formula, symmetry, functional, rms displacement along one axis at 0 K (In) [Å], rms displacement along one axis at 0 K (I) [Å]
indium(I) iodide (InI), "Cmcm, no. 63", r²SCAN+rVV10, 0.059, 0.050